compound	space group	system	method	remark	result
Ir3Rh	C2/m	+3.38% shear strain between [100] and [010]	PBEsol	-	density of states within about 0.2 eV of the Fermi level 0.980 states/eV per atom; energy relative to the unstrained cell 9.689 meV/atom; shear stress 6.530 GPa
Li3NO4	Pnma	-	PBE	-	elastic Debye temperature 664.8 K
In2SeS	P-3m1	+1% biaxial strain in the (0001) plane, other dimensions held	PBEsol+D3(BJ)	-	computed smallest direct gap 0.434 eV
RhCo	R-3m	-	LDA	-	net moment 0.68 μB per atom
MgAgN	F-43m	-	optB88-vdW	-	energy of formation 0.14 eV per atom
zincblende SnGe	-	-	LDA	-	bulk modulus 56 GPa
FeClI	-	sheet	PBE	doubtful	work function 5.25 eV
brookite TiO2	Pbca	+1% biaxial strain in the (001) plane	PBEsol	-	longest distance from O to its first shell of neighbours 2.057 Å